HSE06+D3 run on Lu3 O12 Sb3 Te1 (P1) finished: calculated band gap = 3.3 eV
GW (G₀W₀@PBEsol) run on Be1 Cd4 S5 (I-4) finished: calculated band gap = 2.4 eV
HSE06 run on Co1 H6 Li1 Na2(110) surface (Fm-3m), d_slab = 9.9 Å finished: calculated band gap = 4.2 eV
r2SCAN run on Cs2HfCl4Br2 (C2/m) finished: calculated band gap = 4.2 eV
HSE06 run on Hf1 La2 Mg1 O6, film, in (11-20) orientation,, thickness ≈ 11 Å, Se substituted for the outermost O finished: calculated band gap = 3.8 eV
PBE0 run on CsRbSrSe2O8 (R3m) finished: calculated band gap = 6.8 eV
HSE12 run on Pt1 Si2 Zr2(100) surface (Immm), d_slab = 3.8 Å finished: calculated band gap = 0.0 eV
r²SCAN+SOC run on CePtBi (F-43m) finished: calculated band gap = 0.0 eV
HISS run on Hg1 Se2 Te1 Zn2(11-20) surface (P3m1), d_slab = 8.4 Å finished: calculated band gap = 2.3 eV
HISS run on Au1 Ba2 P1, film, in (110) orientation,, thickness ≈ 8 Å, indices referred to the ordered cell, Sb substituted for the outermost P finished: calculated band gap = 0.5 eV
PBEsol run on Ca1 Ga1 Rh2 Si1(100) surface (P4/nmm), d_slab = 6.2 Å finished: calculated band gap = 0.0 eV
HSE06 run on FeAl5 (Pmma), (001) surface, 20.8 Å film finished: calculated band gap = 0.0 eV